- β-Si<sub>3</sub>N<sub>4</sub>(0001) termination carrying 6.0 OH + 6.0 NH per nm², C atom (in C12H33N4Zr; bonded to 2 H, N and C; C-N 1.49 Å, C-C 1.51 Å) of reacted Zr(NEtMe)4 (turned into C12H33N4Zr (with H from the slab, on O)), θ = 0.67 nm⁻²: r2SCAN ΔSCF on r2SCAN+rVV10 geometries (remark: its lab check passed, but had no case like this; the surface is metastable, as it has a lower form; other products may be lower) E<sub>B</sub>(C 1s) (adsorbate-free surface E<sub>vac</sub> = 0, calibrated to one experimental line) 291.51 eV
- bare (110)-oriented molybdenum surface, C atom (bonded to H, 2 C and Mo, and to Mo of the surface; one of 2 alike) of intact adsorbed Mo(C6H6)2, θ = 0.89 nm⁻²: r2SCAN ΔSCF on r2SCAN+rVV10 geometries (remark: its lab check passed, but had no case like this; partly dissociated, with a bond stretched by over 18%) BE(C 1s) relative to the Fermi edge with single-line experimental calibration 284.33 eV
- hydroxylated (001) face of monoclinic-phase HfO<sub>2</sub> bearing 7.6 bridging OH groups per square nanometer, C atom (in C5HF6O2; bonded to H and 2 C) of reacted hexafluoroacetylacetone (enol) (split into C5HF6O2 (on Hf) and H (on O)), θ = 0.95 nm⁻²: r2SCAN ΔSCF on r2SCAN+rVV10 geometries (remark: its lab check passed, but had no case like this; other products may be lower) E<sub>B</sub>(C 1s) (adsorbate-free surface E<sub>vac</sub> = 0, calibrated to one experimental line) 289.82 eV
- hydroxylated (0001) surface of wurtzite ZnO with 5.6 bridging OH groups per nm², C atom (in C9H21O3Ti; bonded to H, O and 2 C; C-O 1.41 Å, C-C 1.52 Å; one of 2 alike) of the adsorbed product of the step O-H* + Ti(OiPr)4 → O-Ti(OiPr)3* + iPrOH, θ = 0.92 nm⁻²: r2SCAN ΔSCF on r2SCAN+rVV10 geometries (remark: its lab check passed, but had no case like this; the slab has an unscreened polarization field; the slab's own field lowers the top's lines by roughly 0.2 eV against the substrate's; the product may have lower forms) E<sub>B</sub>(C 1s) (adsorbate-free surface E<sub>vac</sub> = 0, calibrated to one experimental line) 289.04 eV
- clean α-Al<sub>2</sub>O<sub>3</sub>(1-102), C atom (bonded to 2 H, C and S) of intact adsorbed EtSH, θ = 0.82 nm⁻²: PBEsol ΔSCF on r2SCAN+rVV10 geometries (remark: its lab check passed, but had no case like this; at best metastable, as a reacted form is lower) E<sub>B</sub>(C 1s) (adsorbate-free surface E<sub>vac</sub> = 0, calibrated to one experimental line) 291.33 eV
- bare C54-TiSi2(001), C atom (in C9H17N2Zr; bonded to H, 2 C and Zr; one of 5 alike) of reacted ZrCp(NMe2)3 (split into C9H17N2Zr (on Si and Ti) and C2H6N (on Ti)), coverage 0.64 per nm²: PBEsol ΔSCF on r2SCAN+rVV10 geometries (remark: its lab check passed, but had no case like this; the thin slab distorts; the surface is metastable, as it has a lower form; other products may be lower; a charge-transfer final state, so the main line may lie higher) BE(C 1s) relative to the Fermi edge with single-line experimental calibration 284.94 eV
- α-cristobalite SiO<sub>2</sub>(101) surface with 4.9 single silanol groups per nm², C atom (in C4H10AlO3; bonded to 2 H, C and Al) of the adsorbed product of the step O-AlEt2* + O3 → O-AlEt(OOOEt)* (earlier: AlEt3 monomer binds at O-H and loses Et as C2H6), θ = 0.61 nm⁻²: PBEsol ΔSCF on r2SCAN+rVV10 geometries (remark: its lab check passed, but had no case like this; the product may have lower forms) E<sub>B</sub>(C 1s) (adsorbate-free surface E<sub>vac</sub> = 0, calibrated to one experimental line) 289.07 eV
- hydroxylated (001) surface of anatase TiO<sub>2</sub> with 4.7 terminal OH groups per nm², C atom (bonded to H and 2 N; C-N 1.33 to 1.34 Å) of intact adsorbed 1,2,4-triazole, θ = 0.78 nm⁻²: HSE06 ΔSCF on r2SCAN+rVV10 geometries (remark: the real surface's full reconstruction is left out) E<sub>B</sub>(C 1s) (adsorbate-free surface E<sub>vac</sub> = 0, calibrated to one experimental line) 292.08 eV